With r2SCAN+rVV10, we obtain for non-crystalline 44.6SiO2-20.5Y2O3-34.9HfO2 (mol%) (remark: a learned potential made the glass) a Cahill-Pohl minimum thermal conductivity at 300 K of 0.89 W/(m K), a κ_min (Cahill-Pohl, high-T limit) of 0.99 W/(m K), a longitudinal sound speed c_L of 4.85 km s⁻¹ and a transverse acoustic velocity of 2.58 km s⁻¹.